First-principles data

- beta-HfMo2O8 (C2/c), Mo on Hf's site, in the growth that favours it most: r²SCAN with HSE06 band edges (remark: further charges may be stable) defect formation enthalpy with the Fermi energy at midgap 0.78 eV
- BaLiGe2 (Pnma, No. 62), n-type carriers: r²SCAN + spin-orbit coupling (remark: The undoped crystal's own electrons and holes change the coefficient by 10 μV/K or more up to 10²¹ per cm³ at 300 K, up to 10²¹ at 600 K and up to 10²¹ at 900 K, and the second set's often at heavier doping and lower temperature too. Those values, of which some even have their sign reversed, hang on the overlap, and on giving electrons and holes the same relaxation time. r2SCAN can close a real gap. HSE06 gives these bands no gap) thermoelectric power at 900 K and a carrier density of 1e+19 cm⁻³ 4 μV/K, thermoelectric power at 900 K and a carrier density of 1e+21 cm⁻³ 8 μV/K
- Bi4GeTe6S (P-3m1), holes: HSE06 + spin-orbit coupling (PF/τ)_max (300 K, abs(S) ≥ 100 μV/K) 6.8 ×10¹⁰ W/(m K² s)
- VTl2Cl6 (I4/mmm, No. 139): r²SCAN+U+rVV10 shifted to the HSE06 gap calculated absorption onset relative to the band gap 0.09 eV, absorption threshold for vertical transitions at α = 10 μm⁻¹ 2.58 eV, α_direct at λ = 589 nm 4.9 per μm, theoretical maximum power conversion efficiency of a 0.5 μm thick solar cell from direct absorption 23.1 %
- BaLiP (P6_3/mmc, No. 194): r²SCAN + spin-orbit coupling intrinsic Seebeck coefficient at 600 K with DOS scattering 171 μV/K, intrinsic Seebeck coefficient at 900 K with DOS scattering 7 μV/K
- LaHfIr2Zn (I-4m2), 193Ir Mössbauer spectrum: r2SCAN meta-GGA electric quadrupole splitting at the iridium nucleus -3.83 mm/s, zz component of the Ir electric-field-gradient tensor in its principal axis system -23.8 ×10²¹ V/m², asymmetry parameter η of the Ir EFG tensor 0.51
- Nd2Ti2O5S2 (I4/mmm): HSE06 hybrid DFT 900 K thermoelectric power (TEP) without doping 47 μV/K
- Cs5OBr2 (C2, No. 5): r²SCAN+rVV10 net spin moment 0.00 μ_B/atom